DFT results

Within RPBE//r2SCAN+rVV10, the etch step (*O)3SiF + HF(g) + H2O(g) → (*O)2SiF2 + *OH + H2O(g) (HF breaking the Si-O back bond, with H2O as the proton's relay) on α-cristobalite SiO2(101) surface with a coverage of 4.9 F/nm² (computational cell spanning 1.63 nm² in the surface plane) (remark: r2SCAN+rVV10 missed its lab check on barriers; a better way to the gas may need less; a lower path may exist) is found to have a largest forward energy span between any two states of the reaction profile, including desorption of 1.22 eV.
Within ωB97M-V//r2SCAN+rVV10, the reaction O-H* + Ti(OiPr)4 → O-Ti(OiPr)3* + iPrOH (first ligand exchange) on amorphous HfO2 with 6.7×10¹⁴ OH/cm² (cell cross-section 1.19 nm² parallel to the surface) (remark: r2SCAN+rVV10 missed its lab check on barriers; one patch of a glass that a learned potential made) is found to have a maximum uphill energy along the full pathway through desorption, from any state to any later one of 1.66 eV.
Within RPBE//r2SCAN+rVV10, the etch step *RuO + *F → RuOF(g) (the Ru is an adatom, and takes F from the terrace) on Ru(0001) with 1.0 F/nm² on the terrace (simulation cell with a 1.01 nm² cross-section parallel to the surface) (remark: not checked against measurements; a higher saddle may lie on the way; a structure isn't fully relaxed; its electronic state is in doubt; the open-shell product is less sure; the saddle may be that of another motion) is found to have an effective activation energy Ea,eff (largest uphill climb from any state to a later one, desorption included) of 3.60 eV.
Within RPBE on rescaled rev-vdW-DF2 geometries, inward diffusion of C at the Rh(110) surface (1.6 C atoms/nm², from its most stable site on the surface to that up to 2.15 Å deep) is found to have an overall activation energy (no ZPE) of 0.80 eV.
Within r2SCAN+rVV10, the reaction Si2H6(g) + Cl* → SiH3* + SiH3Cl(g) (exchange with a surface group; the two bonds swap partners) at a surface Si atom that is rebonded to a step on Cl-covered Si(001)-2×1 with rebonded SB steps (4.73 nm² cell) (remark: not checked against measurements; includes a rearrangement after desorption) is found to have a maximum uphill energy along the full pathway through desorption, from any state to any later one of 2.30 eV.
Within rev-vdW-DF2, outward hopping of atomic C at the Ir(111) facet (1.7 C/nm², most stable site at 2.15–4.3 Å depth → most stable site at depth ≤ 2.15 Å) is found to have an overall activation energy (no ZPE) of 2.33 eV, a barrier zero-point correction ΔZPE of 0 eV and a frequency factor at 300 °C of 6.9e+12 s⁻¹.
outward hopping of atomic N at the Mo(110) facet (N coverage 1.8 nm⁻², lowest-energy subsurface site (depth ≤ 2.15 Å) → lowest-energy adsorption site) was studied in RPBE on rescaled rev-vdW-DF2 geometries, where its overall activation energy (no ZPE) equals 0.23 eV.
Within rev-vdW-DF2//r2SCAN+rVV10, the etch step *Zr + *OH + HCl(g) → *Zr-Cl + H2O(g) (HCl turning OH into H2O) on hydroxylated monoclinic ZrO2(-111), with 2.3 terminal OH, 2.3 bridging OH and 2.3 H2O per nm² (computational cell spanning 1.33 nm² in the surface plane) (remark: not checked against measurements; no saddle was found) is found to have a largest forward energy span between any two states of the reaction profile, including desorption of 1.05 eV.